Cr1 Ni2 O6 Os1 [#148] | r2SCAN+U | bulk modulus K: 203 GPa
Na2 O6 Os1 Sn1 [#2] | DFT-r2SCAN | bulk modulus K: 79 GPa